DFT results

Task: estimate the DFT-PBEsol result for MgCd2HgTe4 in Cm.
Answer: energy of formation -0.4 eV per atom

Task: estimate the DFT-r2SCAN result for Sc4AlGaN6 in C2.
Answer: energy of formation -1.7 eV per atom

Q: What does MACE-MPA-0 (machine-learned potential) give for Ba2SrZr3O9 in Cmmm?
A: The energy of formation is -3.4 eV per atom.

Task: estimate the DFT-PBE result for monoclinic tungsten diphosphide (remark: doubtful: it includes the strain energy of another functional's geometry).
Answer: energy of formation -0.4 eV per atom

Task: estimate the MACE-MPA-0 (machine-learned potential) result for Cu2P2S7 in C2/m (remark: doubtful: it relaxed to a cell whose proportions differ from the given one's by over 8%).
Answer: energy of formation 0.0 eV per atom

Q: What does DFT-PBE give for ordered Ta0.5Nb0.5P in Pc (remark: doubtful: it includes the strain energy of another functional's geometry)?
A: The energy of formation is -1.0 eV per atom.

Q: What does vdW-DF-C09 give for Nb3VO8 in Cmmm (remark: doubtful: it includes the strain energy of another functional's geometry)?
A: The energy of formation is -2.8 eV per atom.

Q: What does SevenNet-0 (machine-learned potential) give for MgGeSi2N4 in I-4 (remark: doubtful: it relaxed to a cell whose proportions differ from the given one's by over 8%)?
A: The energy of formation is -0.7 eV per atom.

Q: What does DFT-PBEsol give for Pt2PdNiSi4 in Pm?
A: The energy of formation is -0.7 eV per atom.

Task: estimate the PBE+U result for Mg23Eu6Si in Fm-3m.
Answer: energy of formation -0.1 eV per atom

Task: estimate the WC result for Hf2ZrCN2 in Imm2 (remark: doubtful: it includes the strain energy of another functional's geometry).
Answer: energy of formation -1.7 eV per atom

Q: What does PET-OMat-S (machine-learned potential) give for Al3NAsSb in P3m1?
A: The energy of formation is -0.2 eV per atom.